DFT results

Within r2SCAN, tetragonal SRO in I4/mcm (-2% uniaxial strain along [001]) is found to have a lattice constant a of 5.550 Å, a lattice constant c of 7.817 Å, a density of 6.529 g/cm³, a mean distance to the nearest neighbour of 2.088 Å, a shortest distance from O to its first shell of neighbours of 1.954 Å and a longest distance from O to its first shell of neighbours of 1.988 Å. As measured, unstrained SrRuO3 (orthorhombic perovskite, Pnma) has a density of 6518 kg/m³.

monoclinic La₃CuO₆ in P2/m was studied in r2SCAN, where its mean electronic relative permittivity equals 5.304 and its long-wavelength refractive index (mean over directions) equals 2.303.

monoclinic K₃GeSe₃ in C2/m (-3.6% biaxial strain in the (010) plane, other dimensions held) was studied in PBEsol (remark: without LO-TO splitting), where its top optical phonon equals 303 cm-1.

Within optB88-vdW, orthorhombic CrCu₃Te₂Se₂ in Cmm2 (remark: doubtful: it includes the strain energy of another functional's geometry) is found to have an energy of mixing from CrCu3Se4 and CrCu3Te4 in the P-43m structure of -0.112 meV/atom.

Within TM, tetragonal AuAlS₂ in I-42d is found to have a volume of 20.5 Å³/atom.

orthorhombic SrScPt₂Ga₄ in Amm2 was studied in PBEsol, where its lowest optical phonon at the zone centre (negative if imaginary) equals 61.83 cm⁻¹, its electron-phonon coupling constant λ equals 0.580 and its electrons' mean free path at 300 K equals 4.078 nm.

cubic NaLi₃HfS₄ in P-43m was studied in r2SCAN+D3(BJ), where its hole mass (harmonic mean over directions) equals 1.938 m_e and its highest zone-centre vibration of the computed cell equals 457.4 cm⁻¹.

Within PET-OMAD-S (machine-learned potential), tetragonal silver gallium selenide in P-4m2 is found to have an energy relative to the I-42d structure of 30.03 meV/atom.